First-principles data

| Compound | Space group | System | Theory | Remark | Result |
|---|---|---|---|---|---|
| Ga2O3 in the amorphous phase | - | Ga atom (neighbours O at 1.91, 1.91, 1.96 and 2.01 Å; H at 1.57 Å; nearest metal Ga at 2.77 Å; 1.57 Å from the defect) at an O vacancy with one H 2.1 Å away (charge -1; as H on metal; the missing O was bonded to 3 Ga; the metals nearest to the vacant site are Ga at 1.4 Å, Ga at 1.6 Å, Ga at 2.2 Å, Ga at 3.2 Å and Ga at 3.6 Å) | LAK ΔSCF on r²SCAN geometries | not checked against measurements; a learned potential made the glass; metals trap two of the electrons; without the cell's charged background, about 0.2 eV higher per unit of positive charge | Ga 2p core-level binding energy shift relative to the Ga average in the defect-free film -0.38 eV |
| amorphous Ga-Zn oxide (Ga:Zn = 5:1) | - | Ga atom (with a share of the trapped electrons; neighbours O at 1.90, 1.91 and 1.97 Å; nearest metal Zn at 2.46 Å; 2.39 Å from the defect) at interstitial H (charge -1; as a hydroxyl; nearest metals Ga at 2.4 Å, Ga at 2.5 Å, Zn at 2.8 Å, Ga at 2.9 Å and Ga at 3.0 Å) | LAK ΔSCF on r²SCAN geometries | not checked against measurements; a learned potential made the glass; metals trap two of the electrons; includes a lasting rearrangement of the glass; without the cell's charged background, about 0.2 eV higher per unit of positive charge | Ga 2p core-level binding energy shift relative to the Ga average in the defect-free film -0.78 eV |
| amorphous In-Ga oxide (In:Ga = 1:1) | - | Ga atom (neighbours O at 1.85, 1.91 and 1.93 Å; H at 1.57 Å; nearest metal Ga at 3.00 Å; 1.57 Å from the defect) at an O vacancy holding one H (charge +1; as H on metal; the missing O was bonded to 1 In and 2 Ga; nearest metals Ga at 1.9 Å, In at 2.3 Å, Ga at 2.8 Å, In at 3.5 Å and In at 3.6 Å) | LAK ΔSCF on r²SCAN geometries | not checked against measurements; a learned potential made the glass; without the cell's charged background, about 0.2 eV higher per unit of positive charge | Ga 2p core-level binding energy shift relative to the Ga average in the defect-free film -0.29 eV |
| amorphous In-Ga-O with In:Ga = 1:5 | - | Ga atom (neighbours O at 1.79, 1.79, 1.87 and 1.94 Å; nearest metal Ga at 2.69 Å; 2.29 Å from the defect) at interstitial H (charge +1; as a hydroxyl; nearest metals Ga at 2.3 Å, Ga at 2.5 Å, In at 2.5 Å, Ga at 2.6 Å and Ga at 3.0 Å) | HSE06 ΔSCF on r²SCAN geometries | not checked against measurements; a learned potential made the glass; without the cell's charged background, about 0.2 eV higher per unit of positive charge | Ga 2p core-level binding energy shift relative to the Ga average in the defect-free film -0.06 eV |
| amorphous 1:1:4 indium-gallium-zinc oxide | - | Ga atom (neighbours O at 1.89, 1.90, 1.94, 1.98 and 2.08 Å; nearest metal Zn at 3.20 Å; 2.57 Å from the defect) at interstitial H (charge +1; as a hydroxyl; nearest metals Zn at 2.3 Å, Ga at 2.4 Å, Zn at 2.5 Å, Ga at 2.6 Å and Zn at 3.1 Å) | HSE06 ΔSCF on r²SCAN geometries | not checked against measurements; a learned potential made the glass; includes a lasting rearrangement of the glass; without the cell's charged background, about 0.2 eV higher per unit of positive charge | Ga 2p core-level binding energy shift relative to the Ga average in the defect-free film 0.53 eV |
| Al2O3 on GaN(0001) | - | Ga atom (bonded to 1 O at 1.89 Å and 3 N at 1.94 to 1.96 Å; 2.6 Å from the defect's centre; 0.9 Å into the GaN from the interface at the Ga face (0001) of GaN) at interstitial H (charge -1; 2.7 Å into the GaN from the interface at the Ga face (0001) of GaN) in a stack | HSE06 ΔSCF | atoms' shifts narrowly missed their lab check; one small model of the interface; the glass has partly ordered | Ga 2p core-level shift relative to the same atom in the defect-free structure -0.40 eV |
| amorphous HfO2 on amorphous InGaZn4O7 | - | Ga atom (bonded to 6 O at 1.89 to 2.29 Å; 3.3 Å from the defect's centre; 0.2 Å into the amorphous InGaZn4O7 from the interface) at an O vacancy with added NH (charge +6; 1.6 Å into the amorphous InGaZn4O7 from the interface) in a stack | r²SCAN ΔSCF on HSE06 geometries | atoms' shifts narrowly missed their lab check; one small model of the interface; includes a wider rearrangement of the stack; an unsure alignment; atoms move off their sites; the passivant doesn't stay bonded at the defect | Ga 2p core-level shift relative to the same atom in the defect-free structure 0.46 eV |
| zinc blende gallium(III) phosphide | F-43m | chlorine incorporated on the phosphorus sublattice (ClP), charge 0, atom: Ga with 3 P at 2.37 to 2.65 Å, 1 Ga at 2.71 Å and 1 Cl at 2.90 Å, 2.9 Å from the defect | PBEsol ΔSCF on r²SCAN geometries | such values missed their lab check, which had only other elements; one k-point can split like atoms by about 0.3 eV | binding-energy shift of the Ga 2p photoemission peak from its position in the defect-free material -0.32 eV |